First-principles data

diamond cubic Si [Fd3̄m], Se-As pair (Se_Si–As_Si), charge 0, spin 1/2, about C3v symmetry, nucleus: Se with 3 Si at 2.41 Å, part of the defect, 2.41 Å from the atom with the most spin / PBEsol on HSE06 geometries (remark: probably depends on the cell's size; the isotropic part lacks core polarization; in a test radical the isotropic part was over 25% off the all-electron value) / A_iso(⁷⁷Se) 688 MHz / anisotropic ⁷⁷Se hyperfine coupling constant b (A∥ = a + 2b) 7.27 MHz